Computed values

r²SCAN run on Sc3HfH8 (scandium hafnium hydride) in #166 finished: magnetic moment = 0.00 μ_B/atom